First-principles data

crystal, symmetry, system, functional, remark, substitution energy [eV]
Cd2HgS2Se, P3m1, "Al substitutional on Hg (Al(Hg)), 1 of 4 replaced", RPBE, doubtful, -0.82
AlAs4Ga3, Amm2, "Bi substitutional on As (Bi(As)) (next to 4 Ga), 1 of 16 replaced", PET-OMAD-S (machine-learned potential), -, 1.08
GaAl5As6, P3m1, "In substituting for Ga, 1 in 4", PBEsol, -, 0.32
GeN4Si2, P2_1/m, "Se substitutional on N (Se(N)) (site 3 of 4), 1 of 16 replaced", PBEsol, -, 4.75
S3Se5W4, Cm, "Bi substitutional on S (Bi(S)) (site 1 of 3), 1 of 6 replaced", LDA, doubtful: it includes the strain energy of another functional's geometry, 3.10
B2NP, P-4m2, "Se substitutional on P (Se(P)), 1 of 8 replaced", MACE-MPA-0 (machine-learned potential), doubtful: it relaxed to a cell whose proportions differ from the given one's by over 8%, 0.97
Hf3ZrO8, Pmm2, "In substituting for Hf (site 1 of 2), 1 in 6", revPBE, doubtful: it includes the strain energy of another functional's geometry, 8.06
Co2IrTa, P4/mmm, "Pd substitutional on Ir (Pd(Ir)), 1 of 8 replaced", PBEsol, doubtful: it includes the strain energy of another functional's geometry, 0.48
Al3InO6, R3, "Zn substitutional on In (Zn(In)), 1 of 4 replaced", PBEsol, -, 1.98
2H-molybdenum diselenide, -, "Fe substitutional on Mo (Fe(Mo)), 1 of 8 replaced", SevenNet-0+D3(BJ) (machine-learned potential), -, 2.00
Al6Cu2Ru, P-3m1, "Pd substitutional on Ru (Pd(Ru)), 1 of 4 replaced", MACE-MPA-0 (machine-learned potential), -, -0.76
FeSi-type GaPt, -, "Hg substitutional on Ga (Hg(Ga)), 1 of 16 replaced", PBEsol, doubtful: it includes the strain energy of another functional's geometry, 1.85
Sc2In2GaN5, R3m, "O substituting for N (next to 3 In and 3 Sc), 1 in 20", r²SCAN, -, -2.44
RuIr2NiSi8, Cmmm, "Zn substituting for Ir, 1 in 4", LDA, doubtful: it includes the strain energy of another functional's geometry, 2.30
Pb4S3Se, Pmmm, "P substituting for Se, 1 in 4", r²SCAN, doubtful, 1.97
NbS7SeTa3, P3m1, "Sb substitutional on Se (Sb(Se)), 1 of 4 replaced", optB88-vdW, doubtful: it includes the strain energy of another functional's geometry, 1.97
SiGe7, Amm2, "Ga substituting for Ge (site 4 of 5), 1 in 28", rSCAN, doubtful: it includes the strain energy of another functional's geometry, 0.07
Cs2BaHfS4, P-3m1, "K substituting for Ba, 1 in 4", PBE, -, 2.99
BaSSe, Cc, "Br substitutional on S (Br(S)), 1 of 8 replaced", MACE-MPA-0 (machine-learned potential), -, -0.93
A-type yttrium oxide, -, "As substitutional on O (As(O)) (6-fold site), doped at 1 in 18, biaxially strained by +1% in the (0001) plane", PBE, -, 6.53
vacancy-ordered double perovskite Rb2SnBr6, Fm-3m, "Pb substituting for Sn, 1 in 4", r²SCAN, -, 1.27
AlB5N6, Cm, "Se substitutional on N (Se(N)) (site 2 of 6), 1 of 18 replaced", LDA, doubtful: it includes the strain energy of another functional's geometry, 5.19
SnGe3, P63mc, "P substituting for Ge (next to 3 Ge and 1 Sn), 1 in 24", r²SCAN, -, 0.51
InGaZnO4, R3m, "Sn substituting for Ga, 1 in 4", PBE+D3(BJ), doubtful: it includes the strain energy of another functional's geometry, 2.05
MgHf2N3I, P4/mmm, "Zn substituting for Mg, 1 in 4", PBE, -, 2.26
MgCo2, P63/mmc, "Ni substituting for Co (site 2 of 2), 1 in 24", PBEsol, -, -0.25
NiPd, P-6m2, "Co substitutional on Ni (Co(Ni)), 1 of 18 replaced", PET-OMat-S (machine-learned potential), -, -0.02
β-BiI, C2/m, "Se substituting for I (site 1 of 2), 1 in 12", LDA, doubtful: it includes the strain energy of another functional's geometry, 0.99
CGe6Si, P3m1, "In substitutional on Ge (In(Ge)) (site 3 of 6), 1 of 24 replaced", PBEsol, -, 0.97
CdMgS2, P3m1, "Al substitutional on Cd (Al(Cd)), 1 of 9 replaced", PBE, doubtful: it includes the strain energy of another functional's geometry, 0.25
S3Sb4Te3, -, "Br substitutional on Te (Br(Te)) (site 1 of 3) in a sheet, 1 of 6 replaced", r2SCAN+D4, doubtful: it includes the strain energy of another functional's geometry, -0.21
W2AlN, P63/mmc, "B substituting for N, 1 in 8", PBE, -, 0.02